Simulation summary

SiOCH, modeled as methylated amorphous SiO₂ with 2.8 Si-CH₃ and 1.4 OH per nm², reaction O-H* + SiMe2(tBu)(NMe2) → O-SiMe2(tBu)* + HNMe2 (SiMe2(tBu)(NMe2) = (tert-butyl)(dimethylamino)dimethylsilane), 1.45 nm² cell, gas at 10 Pa
functional: transition-state theory on HSE06-D3(BJ)//r²SCAN+rVV10
remark: r2SCAN+rVV10 missed its lab check on sticking probabilities; one patch of a glass that a learned potential made; the slab may have a lower form
Arrhenius activation energy Ea with the adsorbed state as initial state, T = 250 °C: 0.73 eV
log10 of the first-order rate constant for reaction of the adsorbed species, in s⁻¹, at 250 °C: 4.5
lg(k_rev/s⁻¹), T = 250 °C: -3.1
log10 of the probability of reaction per gas-surface collision at 250 °C: -6.8

gas-phase dissociation InMe2(NMe2)⁺ → InMe(NMe2)⁺ + CH3
functional: ωB97M-V//ωB97X-D3(BJ)
remark: not checked against measurements
E_diss at 0 K: 1.93 eV

CH₃N(CH₂)CH₂CH₂N(CH₃)CH₃* → CH₃N(CH₂)CH₂CHN(CH₃)CH₃* + H* on Co/Si-terminated CoSi(100)
functional: optB88-vdW//rev-vdW-DF2
remark: the same calculation in rev-vdW-DF2 missed its lab check
forward barrier Ea,fwd, referenced to the adsorbed reactant: 1.15 eV

acetic acid adsorbed on bare monoclinic ZrO2(-111), coverage 0.75 per nm², intact
functional: RPBE-D3//r²SCAN+rVV10
remark: at best metastable, as a reacted form is lower in r2SCAN+rVV10
E_ads (negative for stable adsorption): -0.91 eV